First-principles data

According to DFT-r2SCAN, monoclinic Ga₄MgO₇ [C2/c] has a lattice constant a of 12.58 Å, a lattice constant b of 8.856 Å, a lattice constant c of 5.471 Å, a density of 4.683 g/cm³, a mean distance to the nearest neighbour of 1.844 Å and a β of the conventional cell of 105.0 °.
According to DFT-r2SCAN, Al4As3Sb [P-4m2] (remark: without LO-TO splitting) has a top optical phonon of 380 cm-1.
At the MACE-MPA-0 (machine-learned potential) level, GeP2 [Pa-3] (at 16 GPa) (remark: without LO-TO splitting) shows a top optical phonon of 519 cm-1.
At the mTASK level, trigonal TiTlLiF₆ [P312] shows a theoretical band gap of 4.94 eV.
At the MACE-MPA-0 (machine-learned potential) level, monoclinic ZnSn₂Pb₃Te₆ [C2/m] shows a volume of 32.8 Å³/atom.
According to DFT-PBEsol, cubic Cu₃PS₄ [P4̄3m] (on the lattice of Cu3PSe4) has a density of states within about 0.2 eV of the Fermi level of 0.315 states/eV per atom.
At the DFT-r2SCAN level, trigonal Sn₂GeC₅ [P3m1] shows a volume of 12.6 Å³/atom.
At the DFT-r2SCAN level, InMnP [P4/nmm] shows a lowest optical phonon at the zone centre (negative if imaginary) of 43.17 cm⁻¹.
At the revM06 level, orthorhombic ZrHfO₄ [Cmmm] (at 9 GPa) shows a theoretical smallest direct gap of 7.553 eV.
According to SCAN+rVV10, SiSH2 [Cm] has a volume of 17.4 Å³/atom.
At the PET-OMat-S (machine-learned potential) level, monoclinic Tl₃Sr₂BaS₃Cl₃ [Cm] (remark: doubtful: it includes the strain energy of another functional's geometry) shows an energy of mixing from SrTlSCl and BaTlSCl in the R3m structure of 0.784 meV/atom.
At the SevenNet-0 (machine-learned potential) level, GaAlO3 [Cm] shows an energy of formation of -2.45 eV/atom.
At the DFT-HSE06 level, TaSi3CGe3 [R3m] shows an energy of formation of 0.25 eV/atom.
At the DFT-PBEsol level, BaCa [R-3m] shows a volume of 48.4 Å³/atom.
According to r2SCAN+rVV10, W2Se3Te [Imm2] has an energy of formation of -0.46 eV/atom.
According to DFT-r2SCAN, tetragonal AlYSi [P4/nmm] has a resistivity from phonons at 300 K (in the basal plane) of 39.97 μΩ cm, a resistivity from phonons at 300 K (along c) of 45.21 μΩ cm, an electron-phonon coupling constant λ of 0.549 and an electrons' mean free path at 300 K of 4.556 nm.